Calculated properties

1. B20 nickel monosilicide [P2<sub>1</sub>3], point defect Cu<sub>Ni</sub>, 1 in 16: DFT-LDA (remark: doubtful: the average over energy may be far from the value at the Fermi level itself, and can even change the other way) N(E) within ~0.4 eV of E<sub>F</sub> 0.382 states/eV per atom
2. La<sub>2</sub>Ti<sub>2</sub>SiO<sub>9</sub> [C2/m], vanadium replacing titanium (site 1 of 2), 1 in 4: r²SCANh (remark: doubtful) calculated largest gap near E<sub>F</sub> 1.547 eV, cell spin magnetic moment 1 Bohr magnetons
3. Mg4Zn3 [P63/m], (0001) surface, 11.5 Å film: GGA-PBEsol calculated band gap 0.00 eV
4. Sc<sub>4</sub>S<sub>5</sub>Se [C2/m]: N12-SX calculated band gap 1.03 eV
5. B<sub>3</sub>P<sub>2</sub>Sb [P3m1], neutral point defect Vac<sub>B</sub> (site 5 of 6), 48-atom cell: r2SCAN meta-GGA mean radial displacement of the defect's first coordination shell (positive outward) 0.062 angstrom, max. displacement of host atoms 0.091 angstrom
6. CuPt-ordered InGaSb<sub>2</sub>, neutral point defect Li<sub>i</sub>, 28-atom cell: r2SCAN meta-GGA N(E) within ~0.4 eV of E<sub>F</sub> 0.173 states/eV per atom
7. wolframite-type GaTaO4 [P2/c], (001) surface, 9.9 Å film: DFT-LDA ionization potential (IP) 7.07 eV
8. LaScC [Pmmn], point defect Sr<sub>La</sub>, 1 in 12: r2SCAN meta-GGA N(E) within ~0.4 eV of E<sub>F</sub> 0.776 states/eV per atom
9. Mn<sub>3</sub>Cu<sub>3</sub>Se<sub>8</sub> [R-3m], point defect Co<sub>Cu</sub> (4-fold site), 1 in 6: OFR2 (remark: doubtful) N(E) within ~0.4 eV of E<sub>F</sub> 0.534 states/eV per atom, near-E<sub>F</sub> spin polarization 15.15 %, cell spin magnetic moment 15.39 Bohr magnetons, largest on-site spin moment 3.021 Bohr magnetons
10. rock-salt HfC [Fm-3m], F substituting for C, 12.5% F: HSE06 hybrid DFT N(E) within ~0.4 eV of E<sub>F</sub> 0.191 states/eV per atom
11. A15 Nb<sub>3</sub>Si: r2SCAN meta-GGA N(E) within ~0.4 eV of E<sub>F</sub> 1.047 states/eV per atom
12. MgAl2GeO6 [C2/c]: r2SCAN meta-GGA directional harmonic mean hole mass ⟨1/m<sub>h</sub>*⟩⁻¹ 1.663 m0
13. MgScNi(10-10) surface [P-62m], 18.2 Å film: GGA-PBEsol specific surface energy 1.27 J m-2
14. Ge<sub>2</sub>Te<sub>3</sub> [P-31m]: MS0 N(E) within ~0.2 eV of E<sub>F</sub> 0.381 states/eV per atom
15. Ba<sub>5</sub>V<sub>5</sub>O<sub>14</sub> [P-3m1], point defect Br<sub>O</sub> (2-fold site), 1 in 14: r²SCAN+D3(BJ)-ATM substitution energy E<sub>sub</sub> 2.96 eV
16. Y3Ni2CuAl3, (10-10) film, about 12 Å thick (on the ordered crystal's own axes), with Sc for the outermost Y: GGA-PBEsol calculated band gap 0.00 eV